## ZnGa2Ge3Te2 (space group No. 5)
r2SCAN meta-GGA results
bulk modulus: 52 GPa

## Sr2(CN2)F2 (space group No. 64)
r²SCAN+rVV10 results
bulk modulus: 76 GPa

## SrBi3Fe3TiO12 (space group No. 1)
r²SCAN+U results
bulk modulus: 116 GPa

## Pt4Cu3 (space group No. 166)
r²SCAN+rVV10 results
bulk modulus: 237 GPa

## PdGe (space group P4/nmm)
r2SCAN meta-GGA results
bulk modulus: 135 GPa

## TiWNi6 (space group P4/mmm)
r2SCAN meta-GGA results
bulk modulus: 238 GPa

## AuMo6Se8 (space group No. 148)
r2SCAN meta-GGA results
bulk modulus: 53 GPa

## CeNi4Zn (space group No. 187)
r²SCAN+rVV10 results
bulk modulus: 151 GPa

## NaBaSn (space group No. 62)
r²SCAN+rVV10 results
bulk modulus: 21 GPa

## α-Zr5Si4
r2SCAN meta-GGA results
bulk modulus: 140 GPa

## Hf4PdCu (space group P4/mmm)
r2SCAN meta-GGA results
bulk modulus: 135 GPa

## Pd3AgBe2 (space group P4/mmm)
r2SCAN meta-GGA results
bulk modulus: 163 GPa

## D03-ordered Fe3Co
r2SCAN meta-GGA results
bulk modulus: 202 GPa

## Ag16Zn8Sn7MoTe8S24 (space group No. 8)
r²SCAN+rVV10 results
bulk modulus: 58 GPa

## Heusler LuCu2In (space group Fm-3m)
DFT (PBEsol) results
bulk modulus: 105 GPa

## CaTi2Rh3 (space group No. 123)
r2SCAN meta-GGA results
bulk modulus: 132 GPa

## Fe13Si3 (space group No. 221)
r2SCAN meta-GGA results
bulk modulus: 178 GPa

## Mg4TiN4 (space group P-1)
r2SCAN meta-GGA results
bulk modulus: 132 GPa

## Y4HfIr5 (space group No. 123)
r2SCAN meta-GGA results
bulk modulus: 151 GPa

## Na3CuCl4 (space group Pmn21)
r2SCAN meta-GGA results
bulk modulus: 23 GPa

## Nb2MoO8 (space group No. 1)
r²SCAN+rVV10 results
bulk modulus: 149 GPa

## NbRu2Pt (space group P4/mmm)
r²SCAN+rVV10 results
bulk modulus: 300 GPa

## Zr5Pb3 (space group P63/mcm)
DFT (PBEsol) results
bulk modulus: 107 GPa

## Hf6OsBi2 (space group P-62m)
r2SCAN meta-GGA results
bulk modulus: 124 GPa

## Hf5Pt (space group No. 123)
r²SCAN+rVV10 results
bulk modulus: 125 GPa

## GaRuO4 (space group No. 65)
r2SCAN meta-GGA results
bulk modulus: 198 GPa

## Ti2ZnSi4 (space group Cmcm)
r2SCAN meta-GGA results
bulk modulus: 130 GPa

## Co13Ga3 (space group No. 38)
r2SCAN meta-GGA results
bulk modulus: 185 GPa

## Hf2CSb (space group No. 194)
r2SCAN meta-GGA results
bulk modulus: 153 GPa

## Cu2NiTeO6 (space group No. 24)
r²SCAN+U results
bulk modulus: 166 GPa

## Bi3SbTe6 (space group R-3m)
r²SCAN+rVV10 results
bulk modulus: 30 GPa

## Ti2InN (space group No. 194)
DFT-LDA results
bulk modulus: 158 GPa